Crystal & Space group & Theory & Reflectivity at 450 nm [%] & Reflectivity at 550 nm [%] & Reflectivity at 633 nm [%] & Reflectivity at 650 nm [%] \\
\hline
Sc2Ni6Ga & C2/m, No. 12 & r2SCAN meta-GGA & 56 & 58 & 59 & 60 \\
Au3In2Sn2 & C2/m, No. 12 & r2SCAN meta-GGA & 74 & 76 & 77 & 77 \\
LaZn2Al & Amm2, No. 38 & r2SCAN meta-GGA & 64 & 64 & 63 & 62 \\
NiPdZn2 & P4/mmm, No. 123 & r2SCAN meta-GGA & 46 & 57 & 60 & 60 \\
MgNiRh4Al2 & P4/mmm, No. 123 & r2SCAN meta-GGA & 56 & 58 & 60 & 60 \\
La2Zn7Al & P-4m2, No. 115 & r2SCAN meta-GGA & 57 & 54 & 55 & 55 \\
LuNiB4 & Pbam, No. 55 & r2SCAN meta-GGA & 38 & 38 & 42 & 42 \\
SrNiPdP2 & I-4m2 & r2SCAN meta-GGA & 47 & 39 & 44 & 44 \\
Ca2Pd2Sn & Immm, No. 71 & r2SCAN meta-GGA & 46 & 53 & 59 & 61 \\
Zn2Ga3Sn & Cmcm & r2SCAN meta-GGA & 87 & 87 & 88 & 88 \\
TaCoRu & P6_3/mmc, No. 194 & r2SCAN meta-GGA & 54 & 58 & 57 & 57 \\
D022 NbAl3 & I4/mmm & r2SCAN meta-GGA & 56 & 52 & 54 & 55 \\